First-principles data

(21-30)-plane 180° domain wall of wz-CuBr, an IDB* with a kink every 2½ cells, whose step moves those kinks, at -3% biaxial strain across the polar axis | DFT-r2SCAN (remark: not checked against measurements) | polarization change across the domain wall 67.6 μC cm⁻²